DFT results

SbAu3 in Pmmn, no. 59
functional: PBEsol
mean density of states in a window of roughly ±0.2 eV centred on E_F: 0.375 states/eV per atom
VRH shear modulus G: 11.95 GPa
E_Hill: 34.58 GPa
Hill-averaged Poisson ratio: 0.447
polycrystalline longitudinal elastic wave velocity v_l: 2.861 km s⁻¹
transverse acoustic velocity v_T in polycrystalline form: 0.884 km s⁻¹

Sc3N2S in Immm
functional: SOGGA11
mean density of states in a window of roughly ±0.2 eV centred on E_F: 0.228 states/eV per atom

CuTaGe in I4/mmm, no. 139
functional: PBEsol
mean density of states in a window of roughly ±0.2 eV centred on E_F: 0.262 states/eV per atom
VRH shear modulus G: 82.29 GPa
E_Hill: 216.1 GPa
elastic stiffness constant C11: 273.0 GPa
elastic stiffness constant C12: 152.4 GPa
elastic stiffness constant C13: 153.7 GPa

CdCo3Al2 in P4/mmm, no. 123
functional: SCAN
mean density of states in a window of roughly ±0.2 eV centred on E_F: 0.366 states/eV per atom

TiTaMoAl in F-43m, no. 216
functional: HSE06
remark: doubtful: the average over energy may be far from the value at the Fermi level itself, and can even change the other way
mean density of states in a window of roughly ±0.2 eV centred on E_F: 0.125 states/eV per atom

Ca2Pt3Ag in R-3m, no. 166, lattice fixed to that of Ca2Pt3Cu
functional: mBEEF
mean density of states in a window of roughly ±0.2 eV centred on E_F: 0.533 states/eV per atom

Re3N in P-6m2, no. 187
functional: HSE06
mean density of states in a window of roughly ±0.2 eV centred on E_F: 0.344 states/eV per atom
mean magnitude of the group velocity on the Fermi surface: 7.663 10⁵ m/s

Ta3In in P4/mmm, no. 123
functional: r2SCAN+SOC
mean density of states in a window of roughly ±0.2 eV centred on E_F: 0.563 states/eV per atom
mean magnitude of the group velocity on the Fermi surface: 3.622 10⁵ m/s

HfNbCu2Si4 in P4mm
functional: r2SCAN
mean density of states in a window of roughly ±0.2 eV centred on E_F: 0.179 states/eV per atom

Cr3Co4Zn in R-3m, no. 166
functional: PBEsol
mean density of states in a window of roughly ±0.2 eV centred on E_F: 0.911 states/eV per atom
spin polarisation of the electronic states near the Fermi level: 91.61 %
maximum spin magnetic moment on a single atom: 1.349 Bohr magnetons

orthorhombic platinum monosilicide, +2% strain along the [001] axis, no transverse cell relaxation
functional: PBEsol
mean density of states in a window of roughly ±0.2 eV centred on E_F: 0.250 states/eV per atom
strain energy E_s: 5.618 meV/atom
σ (uniaxial, tension positive): 5.733 GPa

metallic silver (Ag) in Fm-3m, no. 225, ε_[111] = -0.8%, uniaxial
functional: PBEsol
mean density of states in a window of roughly ±0.2 eV centred on E_F: 0.262 states/eV per atom
mean magnitude of the group velocity on the Fermi surface: 14.20 10⁵ m/s
isotropically averaged Drude plasma energy: 9.202 eV
ħω_p,ab: 9.190 eV
Drude plasma energy ħω_p along the c axis: 9.226 eV
orientation-averaged ρλ product: 8.368 10⁻¹⁶ Ω m²
measured: unstrained Ag (Fm-3m): plasma energy = 9 eV (approximate, Drude plasma energy), plasma energy = 9 eV

YCoAl2 in Cmcm
functional: r2SCAN+SOC
mean density of states in a window of roughly ±0.2 eV centred on E_F: 0.720 states/eV per atom

Ca2Rh3Ni in R-3m, no. 166, ε_[1-100] = +1%, uniaxial
functional: r2SCAN+rVV10
mean density of states in a window of roughly ±0.2 eV centred on E_F: 0.807 states/eV per atom
strain energy E_s: 0.757 meV/atom
σ (uniaxial, tension positive): 1.508 GPa

Nb2Mn3Si in R-3m, no. 166
functional: r2SCAN
mean density of states in a window of roughly ±0.2 eV centred on E_F: 0.799 states/eV per atom
spin polarisation of the electronic states near the Fermi level: -2.21 %
maximum spin magnetic moment on a single atom: 1.946 Bohr magnetons

ordered Hf0.25Ti0.75N in Pmmm, no. 47
functional: LDA
mean density of states in a window of roughly ±0.2 eV centred on E_F: 0.367 states/eV per atom